First-principles data

| crystal | symmetry | functional | formation energy [eV atom⁻¹] |
|---|---|---|---|
| YScAlIn3Te6 | C2 | DFT (LDA) | -0.7 |